Computed values

Within r2SCAN with HSE06 band edges, Si on Ti's site in rhombohedral BaTiO3 [R3m] (with the pure elements as reservoirs) (remark: not checked against measurements) is found to have a defect formation energy at mid-gap of 2.73 eV and a thermodynamically stable charge state at EF = E_VBM + Eg/2 of 0.00 e.
A niobium substitutional on lanthanum in cubic La2O3 (Wyckoff position 24d, 6 O neighbors, mean distance 2.45 Å, chemical potentials referenced to the elemental phases (Δμi = 0)) was studied in HSE06 hybrid DFT (remark: a hybrid suits this metal reservoir poorly; not checked against measurements), where its defect formation energy at mid-gap equals 1.11 eV, its thermodynamically stable charge state at EF = E_VBM + Eg/2 equals 2 e, its E_form at the VBM (q = +2) equals -3.83 eV, its E_form at the VBM (q = +1) equals 0.12 eV, its E_form at the VBM (q = 0) equals 4.18 eV and its E_form at the VBM (q = -1) equals 8.74 eV.
A selenium substitutional on sulfur in greenockite (CdS) (chemical potentials referenced to the elemental phases) was studied in rev-vdW-DF2 with HSE06 band edges (remark: not checked against measurements), where its defect formation energy at mid-gap equals 0.22 eV and its thermodynamically stable charge state at EF = E_VBM + Eg/2 equals 0.00 e.
An iron substitutional on bismuth in BiSbTe3 [P2/m] (atomically ordered alloy, each species in equilibrium with its pure elemental phase) was studied in rev-vdW-DF2 with HSE06 band edges (remark: an unsure finite-size correction; not checked against measurements), where its defect formation energy at mid-gap equals 1.33 eV and its thermodynamically stable charge state at EF = E_VBM + Eg/2 equals -1 e.
Within rev-vdW-DF2 with HSE06 band edges, palladium in an interstitial position in calcium fluoride (CaF2) [Fm-3m] (chemical potentials referenced to the elemental phases) (remark: a lower state may be missing; not checked against measurements) is found to have a defect formation energy at mid-gap of 4.80 eV and a thermodynamically stable charge state at EF = E_VBM + Eg/2 of 1 e.
Within HSE06 hybrid DFT, an iridium substitutional on germanium in cristobalite-like GeSe2 [I-42d] (chemical potentials referenced to the elemental phases) (remark: a hybrid suits this metal reservoir poorly; not checked against measurements) is found to have a defect formation energy at mid-gap of 1.80 eV, a thermodynamically stable charge state at EF = E_VBM + Eg/2 of -1 e, an E_form at the VBM (q = +1) of 1.23 eV, an E_form at the VBM (q = 0) of 1.84 eV, an E_form at the VBM (q = -1) of 3.03 eV and an E_form at the VBM (q = -3) of 6.97 eV.
An arsenic substitutional on aluminum in indium aluminum phosphide (InAlP2) [P-4m2] (chemical potentials referenced to the elemental phases) was studied in HSE06 hybrid DFT (remark: not checked against measurements), where its defect formation energy at mid-gap equals 3.21 eV, its thermodynamically stable charge state at EF = E_VBM + Eg/2 equals 0.00 e, its E_form at the VBM (q = +2) equals 1.43 eV, its E_form at the VBM (q = +1) equals 2.15 eV, its E_form at the VBM (q = 0) equals 3.21 eV and its E_form at the VBM (q = -1) equals 5.29 eV.
Within r2SCAN with HSE06 band edges, a zinc substitutional on indium in indium aluminum arsenide (InAl3As4) [P-43m] (atomically ordered alloy, each species in equilibrium with its pure elemental phase) (remark: not checked against measurements) is found to have a defect formation energy at mid-gap of 0.19 eV and a thermodynamically stable charge state at EF = E_VBM + Eg/2 of -1 e.
Within rev-vdW-DF2 with HSE06 band edges, a vanadium substitutional on titanium in tausonite (O3SrTi) (chemical potentials referenced to the elemental phases) (remark: not checked against measurements) is found to have a defect formation energy at mid-gap of 1.50 eV and a thermodynamically stable charge state at EF = E_VBM + Eg/2 of 1 e.
A platinum substitutional on germanium in Ge4S3Se [P-1] (ordered alloy, Wyckoff site 2i with 2 S and 1 Se neighbors at an average distance of 2.48 Å, chemical potentials of the pure elements) was studied in r2SCAN+rVV10 with HSE06 band edges (remark: not checked against measurements), where its defect formation energy at mid-gap equals 0.67 eV and its thermodynamically stable charge state at EF = E_VBM + Eg/2 equals -2 e.
Within r2SCAN+rVV10 with HSE06 band edges, carbon in an interstitial position in rock salt PbSe (best-case growth conditions for incorporation, μ_C = 0 eV with the elemental standard state as zero) (remark: a lower state may be missing; not checked against measurements) is found to have a defect formation energy at mid-gap of 4.77 eV.
A cadmium substitutional on tellurium in paratellurite (O2Te) (chemical potentials referenced to the elemental phases) was studied in HSE06 hybrid DFT (remark: not checked against measurements), where its defect formation energy at mid-gap equals -0.01 eV, its thermodynamically stable charge state at EF = E_VBM + Eg/2 equals -2 e and its E_form at the VBM (q = -2) equals 4.19 eV.